Computed values

Formula	Case	Theory	Remark	Result
2H-AlN	Ca-on-Al substitution adjacent to H at an interstitial site, total magnetic moment 1 μB for q = +1 and 0 μB for q = 0	DD-r2SCAN	-	configuration coordinate displacement ΔQ for the +1/0 transition 1.48 amu^½ Å; ΔR_max between charge states +1 and 0 0.14 Å
diamond(100)-(2×1):H, one H on each dimer atom	etch step H2O2(g) → H2O (near the surface, with no covalent bond to it) + O (on a further C and a further H), with the surface's C-H parted (the first reaction of H2O2 near the C-C dimer bond of (*C)2(*CH)CH), A = 1.01 nm² per surface cell	transition-state theory on RPBE//r2SCAN+rVV10	r2SCAN+rVV10 missed its lab check on barriers; another bond may react more easily	log10 of the rate per empty site in s⁻¹ for gas-phase reactant at 1 Torr crossing the barrier at 25 °C -18.7; log10 of the rate per empty site in s⁻¹ for gas-phase reactant at 1 Torr crossing the barrier at 250 °C -9.2; log10 of the rate per empty site in s⁻¹ for gas-phase reactant at 1 Torr crossing the barrier at 600 °C -3.9